| Formula | Symmetry | Case | Functional | Calculated HOMO-LUMO gap [eV] |
|---|---|---|---|---|
| trigonal Ga₃In₃PAs₅ | P3m1, trigonal | C dopant on an As site (site 2 of 5), 6.67% C-doped | PBE+D3(BJ) | 0.000 |
| trigonal ordered Hf₀.₅Zr₀.₅S₂ | P3̄m1, trigonal | P dopant on a S site (site 2 of 4), 1-in-24 replacement | PBE+D3(BJ) | 0.000 |
| CuPt-ordered In₀.₅Ga₀.₅As | - | - | PBE+D3(BJ) | 0.000 |
| GaAl2As3 | P3m1 | neutral As-on-Al antisite (site 2 of 2), 24-atom cell | HSEsol | 0.207 |
| InN | F-43m | Ge substituting for In, 1 in 16 | PBE | 0.000 |
| orthorhombic hafnium germanate | Cmmm, orthorhombic | N dopant on an O site (next to 1 Ge and 2 Hf), 25% N-doped | PBEsol | 0.000 |
| trigonal ordered W₀.₅Mo₀.₅Se₂ | P3̄m1, trigonal | Bi dopant on a W site, 16.7% Bi-doped | r2SCAN | 0.000 |
| quartz-type germanium(IV) oxide | - | neutral Ge vacancy, 27-atom supercell | PBEsol | 0.335 |